NaNiVF₆ (P4₂nm) by PBE+U -> unit-cell edge length a 4.863 Å, unit-cell parameter c 9.577 Å
BiSbSe₃ (R3m), R3m order with 33% unlike pairs by PBE+D3(BJ) -> unit-cell edge length a 4.084 Å, unit-cell parameter c 28.19 Å, mass density 6.945 g/cc, nearest-neighbor distance averaged over all atoms 2.865 Å